First-principles data

At the r2SCAN+rVV10 level, a film of Fm-3m silver (100) on P4/nmm neodymium oxybromide (001) shows a minimum distance across the interface d_min of 3.06 angstrom and an interface dipole Δ of 0.640 eV.
According to r2SCAN+rVV10, a film of Pm-3m ScRh3 (100) on Fm-3m rubidium fluoride (100) has a minimum distance across the interface d_min of 2.21 angstrom and an interface dipole Δ of 4.11 eV.
According to r2SCAN+rVV10, a film of P2_13 cobalt monosilicide (111) on P6_3/mmc potassium bismuthide (0001) has a minimum distance across the interface d_min of 2.66 angstrom and an interface dipole Δ of 3.45 eV.
According to r2SCAN+rVV10, a film of P4/nmm SmSF (001) on Fd-3m silicon (100), coincidence cell 2 has a minimum distance across the interface d_min of 2.27 angstrom and an interface dipole Δ of -0.0440 eV.
According to r2SCAN+rVV10, a film of Cmcm LaRh (001) on F-43m ErAuSn (110), coincidence cell 2 has a minimum distance across the interface d_min of 2.69 angstrom and an interface dipole Δ of -1.09 eV.
At the r2SCAN+rVV10 level, Pnma NiSi(001) on R-3m LiRhO2(0001) shows a minimum distance across the interface d_min of 1.72 angstrom and an interface dipole Δ of 3.24 eV.
At the r2SCAN+rVV10 level, P63/mmc Tl(10-11) on P-62m SrAs(10-10) shows a minimum distance across the interface d_min of 2.90 angstrom and an interface dipole Δ of 0.872 eV.
According to r2SCAN+rVV10, a film of P-62m Pt2Ge (10-10) on C2/m magnesium metavanadate (001) has a minimum distance across the interface d_min of 1.98 angstrom and an interface dipole Δ of 0.307 eV.
According to r2SCAN+rVV10, a film of Immm V3B4 (001) on Fm-3m calcium fluoride (110) has a minimum distance across the interface d_min of 2.01 angstrom and an interface dipole Δ of 2.76 eV.
At the r2SCAN+rVV10 level, a film of Fm-3m gold (111) on P2_12_12_1 KAs (010), coincidence cell 2 shows a minimum distance across the interface d_min of 2.63 angstrom and an interface dipole Δ of 3.11 eV.
At the r2SCAN+rVV10 level, a film of Pnma platinum silicide (011) on R-3m RbLaS2 (10-14) shows a minimum distance across the interface d_min of 2.18 angstrom and an interface dipole Δ of 2.46 eV.
According to r2SCAN+rVV10, a film of I4/mmm Y2BiO2 (001) on F-43m SiGe (110) has a minimum distance across the interface d_min of 2.82 angstrom and an interface dipole Δ of -1.06 eV.
According to r2SCAN+rVV10, a film of P-6m2 niobium nitride (10-10) on P-6m2 tantalum nitride (10-10), coincidence cell 3 has a minimum distance across the interface d_min of 2.21 angstrom.
According to r2SCAN+rVV10, a film of R-3m B13C2 (01-15) on F-43m aluminum phosphide (110) has a minimum distance across the interface d_min of 1.90 angstrom and an interface dipole Δ of 0.649 eV.
According to r2SCAN+rVV10, Fm-3m Rh(100) on Fm-3m MgO(100) has a minimum distance across the interface d_min of 2.26 angstrom and an interface dipole Δ of 1.85 eV.
At the r2SCAN+rVV10 level, a film of Fm-3m silver (110) on F-43m gallium nitride (110), coincidence cell 2 shows a minimum distance across the interface d_min of 2.33 angstrom and an interface dipole Δ of -0.473 eV.
At the r2SCAN+rVV10 level, Pnma TaVO5(100) on Fd-3m Si(111) shows a minimum distance across the interface d_min of 1.67 angstrom.
According to r2SCAN+rVV10, a film of P-62m Pd2Ge (10-10) on F-43m gallium arsenide (110) has a minimum distance across the interface d_min of 2.43 angstrom and an interface dipole Δ of -0.0178 eV.
According to r2SCAN+rVV10, a film of P6_322 nickel nitride (11-21) on Pnma InSbS3 (001) has a minimum distance across the interface d_min of 2.11 angstrom and an interface dipole Δ of 0.351 eV.
At the r2SCAN+rVV10 level, a film of I4/mcm pentatungsten trisilicide (101) on P2_12_12_1 barium metasilicate (001) shows a minimum distance across the interface d_min of 2.11 angstrom and an interface dipole Δ of 3.16 eV.
At the r2SCAN+rVV10 level, a film of Fm-3m diiridium phosphide (110) on P4mm lead titanate (100), coincidence cell 2 shows a minimum distance across the interface d_min of 2.10 angstrom and an interface dipole Δ of 1.16 eV.
According to r2SCAN+rVV10, a film of Fm-3m platinum (111) on I4_1/amd titanium dioxide (101), coincidence cell 2 has a minimum distance across the interface d_min of 2.08 angstrom and an interface dipole Δ of 0.402 eV.
According to r2SCAN+rVV10, Pm-3m ZrRh3(110) on I-4 ZnIn2Se4(100) has a minimum distance across the interface d_min of 2.36 angstrom and an interface dipole Δ of -1.32 eV.
At the r2SCAN+rVV10 level, a film of P6_3/mmc AuSn (10-11) on R-3m KPrTe2 (10-14) shows a minimum distance across the interface d_min of 2.73 angstrom and an interface dipole Δ of 0.911 eV.
At the r2SCAN+rVV10 level, a film of Im-3m tantalum (110) on F-43m copper(I) bromide (110) shows a minimum distance across the interface d_min of 2.60 angstrom and an interface dipole Δ of 0.0823 eV.
According to r2SCAN+rVV10, a film of P4_2/mnm iridium oxide (110) on I-4 zinc indium telluride (100) has a minimum distance across the interface d_min of 1.97 angstrom and an interface dipole Δ of 0.827 eV.
According to r2SCAN+rVV10, a film of Pnma yttrium orthoferrite (110) on P3_221 silica (10-10) has a minimum distance across the interface d_min of 1.64 angstrom.
At the r2SCAN+rVV10 level, a film of I4/mcm pentatungsten trisilicide (100) on Pmn2_1 AgCd2GaS4 (100) shows a minimum distance across the interface d_min of 2.42 angstrom and an interface dipole Δ of -0.617 eV.
According to r2SCAN+rVV10, a film of P4_2/mnm molybdenum dioxide (100) on Fm-3m hafnium oxide (110) has a minimum distance across the interface d_min of 1.83 angstrom and an interface dipole Δ of 2.54 eV.
At the r2SCAN+rVV10 level, Cmcm YSi(001) on Pm-3m SrZrO3(100), fit 2 shows a minimum distance across the interface d_min of 2.27 angstrom and an interface dipole Δ of 0.839 eV.
At the r2SCAN+rVV10 level, Pm-3m YB6(111) on F-43m BeTe(110) shows a minimum distance across the interface d_min of 2.02 angstrom and an interface dipole Δ of -0.197 eV.
At the r2SCAN+rVV10 level, a film of Pm-3m thorium monotelluride (110) on P2_1/c arsenic triselenide (010) shows a minimum distance across the interface d_min of 2.74 angstrom and an interface dipole Δ of -2.10 eV.